formula, functional, "transition-state entropy at 298 K and 1 bar (relative to the separated reactants, triplet path) [J/(mol K)]", "zero-point contribution to the transition-state enthalpy (relative to the separated reactants, triplet path) [kJ/mol]"
gas-phase oxidative addition CuCp + SiH2Cl2 → CuH(SiHCl2)Cp, ωB97X-D3(BJ), -126.6, -5.8